Calculated properties

1. am-Ga2O3, O atom (neighbours Ga at 1.84 Å (which has 4 O), Ga at 1.89 Å (6 O), Ga at 1.90 Å (5 O)), defect-free, quenched sample 4, 1 eV broadening, energy scale calibrated to ZnO's measured peak: r²SCAN with half a core hole (remark: such values missed their lab check; a learned potential made the glass) photon energy at which the O K-edge absorption cross section first reaches 0.25 Mb 533.08 eV, O K-edge XAS intensity-weighted average energy (IWAE, 528–548 eV) 539.74 eV, O K-edge XANES peak energy (peak 1 of 3) 535.7 eV, energy of the 2nd of 3 peaks in the O K-edge XANES 539.4 eV, O K-edge absorption peak energy (3rd of 3 peaks) 543.4 eV